First-principles data

tetragonal InYF6 (#123) was studied in PET-MAD-S 1.6 (machine-learned potential), where its lowest Γ-point phonon frequency excluding acoustic modes (imaginary reported as negative) equals 35.06 cm^-1.

Within PET-OMAD-S+D3(BJ) (machine-learned potential), trigonal ZrSSe (#156) is found to have a lowest Γ-point phonon frequency excluding acoustic modes (imaginary reported as negative) of 127.7 cm^-1.

tetragonal ordered Ta0.5Nb0.5Ru (#123) was studied in PET-OMat-S (machine-learned potential), where its lowest Γ-point phonon frequency excluding acoustic modes (imaginary reported as negative) equals 107.3 cm^-1.

Within CHGNet 0.3.0+D3(BJ) (machine-learned potential), rhombohedral BaTiO3 (R3m) (+0.8% biaxial strain in the (10-10) plane) is found to have a lowest Γ-point phonon frequency excluding acoustic modes (imaginary reported as negative) of 136.8 cm^-1.

BaAl2TiO6 (R32) was studied in r2SCAN, where its lowest Γ-point phonon frequency excluding acoustic modes (imaginary reported as negative) equals -325.3 cm^-1.

Within PBE, trigonal Al2In3BN6 (#157) (under uniaxial strain of -0.5% in the [0001] direction) is found to have a lowest Γ-point phonon frequency excluding acoustic modes (imaginary reported as negative) of 137.4 cm^-1.

Within PET-OMat-S (machine-learned potential), orthorhombic Sn3SSeTe (#44) is found to have a lowest Γ-point phonon frequency excluding acoustic modes (imaginary reported as negative) of -84.39 cm^-1.

Within LDA, trigonal ZnMg2O3 (#164) is found to have a lowest Γ-point phonon frequency excluding acoustic modes (imaginary reported as negative) of 157.2 cm^-1.

Within PBEsol, MgGa2GeN4 (Pmm2) (-1% biaxial strain in the (001) plane) is found to have a lowest Γ-point phonon frequency excluding acoustic modes (imaginary reported as negative) of 133.9 cm^-1.

Sr2NbRuO6 (I4/m) was studied in SevenNet-l3i5 (machine-learned potential), where its lowest Γ-point phonon frequency excluding acoustic modes (imaginary reported as negative) equals -34.26 cm^-1.

Within r²SCAN+rVV10, orthorhombic BN (#42) is found to have a lowest Γ-point phonon frequency excluding acoustic modes (imaginary reported as negative) of 766.7 cm^-1.

Within PBEsol, AgGaO2 (R-3m) (on the lattice of AgInO2) is found to have a lowest Γ-point phonon frequency excluding acoustic modes (imaginary reported as negative) of 78.59 cm^-1.

An ultrathin sheet of Sb2SeTe2 (+3.6% in-plane biaxial strain) was studied in LDA, where its lowest Γ-point phonon frequency excluding acoustic modes (imaginary reported as negative) equals 48.61 cm^-1.

hexagonal Na2NI (#187) was studied in PET-MAD-S 1.6 (machine-learned potential), where its lowest Γ-point phonon frequency excluding acoustic modes (imaginary reported as negative) equals 28.63 cm^-1.

Within PBEsol, YSc2InN4 (I-4m2) (+1.5% biaxial strain in the (001) plane, other dimensions held) is found to have a lowest Γ-point phonon frequency excluding acoustic modes (imaginary reported as negative) of 96.23 cm^-1.

Within revPBE+D3(BJ), hexagonal ordered Mg0.5Zn0.5O (#187) (under uniaxial strain of -0.8% in the [0001] direction) is found to have a lowest Γ-point phonon frequency excluding acoustic modes (imaginary reported as negative) of 191.9 cm^-1.

Li4AgInPb2 (R-3m) was studied in PET-OMat-S (machine-learned potential), where its lowest Γ-point phonon frequency excluding acoustic modes (imaginary reported as negative) equals 37.42 cm^-1.

alpha-LiH2N (#82) (under 2 GPa pressure) was studied in PBEsol, where its lowest Γ-point phonon frequency excluding acoustic modes (imaginary reported as negative) equals 123.7 cm^-1, its average high-frequency dielectric constant equals 2.910, its orientationally averaged refractive index in the long-wavelength limit equals 1.706 and its linear birefringence (e-ray index minus o-ray index) equals 0.025.

tetragonal ZnPtY2 (#123) ((001)-plane biaxial strain: +1%, cell clamped out of plane) was studied in PBE, where its lowest Γ-point phonon frequency excluding acoustic modes (imaginary reported as negative) equals 76.87 cm^-1.

TiNbO4 (P-421m) was studied in MACE-MPA-0 (machine-learned potential), where its lowest Γ-point phonon frequency excluding acoustic modes (imaginary reported as negative) equals 89.54 cm^-1.

K2PtBr4 (P4/mmm) (+2.4% biaxial strain in the (001) plane) was studied in PBE, where its lowest Γ-point phonon frequency excluding acoustic modes (imaginary reported as negative) equals 39.19 cm^-1.

cubic CuNa3Br4 (#215) was studied in PBE, where its lowest Γ-point phonon frequency excluding acoustic modes (imaginary reported as negative) equals 37.55 cm^-1 and its average high-frequency dielectric constant equals 2.812.

monoclinic ordered ZnSe0.4Te0.6 (#8) was studied in MACE-MPA-0+D3(BJ) (machine-learned potential), where its lowest Γ-point phonon frequency excluding acoustic modes (imaginary reported as negative) equals 44.92 cm^-1.

LuIn3 (Pm-3m) was studied in LDA, where its lowest Γ-point phonon frequency excluding acoustic modes (imaginary reported as negative) equals 91.95 cm^-1.